Task: estimate the DFT (r2SCAN) result for the hexagonal Ba$_3$RuN$_3$ (0001) surface [P6$_3$/m] (8.2 Å thick).
Answer: density of states within about 0.2 eV of the Fermi level 1.131 states/eV per atom